Computed values

We ran ωB97M-V/SMD//B3LYP-D4 on the second intermediate in the aqueous cleavage of the Si-O bond of Si(OH)-O at a corner of the prism Si6O9, on the edge between its two triangles, whose other corners bear H (a cluster model of SiO2) by HF (3 further explicit waters, etchant at 1 mol/L, associative path; at this point: adduct) and found that its WBI of the Si–O bond to the leaving group is 0.33, its IAO net charge q(Si) of the central atom is 1.93 e, its partial charge on the leaving oxygen from intrinsic atomic orbital analysis is -0.86 e and its Wiberg bond order of the new Si–F bond is 0.53.